compound & space group & system & method & hole effective mass (harmonic mean over directions) [m0] \\
\hline
tungsten molybdenum sulfide (WMoS₄) & Pm & +2.25% isotropic strain within the (001) plane & DFT-LDA & 0.583 \\